Simulation summary

Task: estimate the GGA-PBE result for MgSiO3 (space group P-1).
Answer: unit cell dimension a 2.919 Å, unit-cell edge length b 5.637 Å and lattice constant c 6.546 Å

Task: estimate the GGA-PBEsol result for Na$_\text{K}$ (site 2 of 3) in K$_{3}$SbO$_{4}$ (space group P2/c) (substitution level 1/12).
Answer: unit cell dimension a 6.493 Å, unit-cell edge length b 7.256 Å, lattice constant c 5.659 Å, avg. dopant–NN distance (6 neighbors) 2.573 Å and relative variation of the volume per atom -2.095 %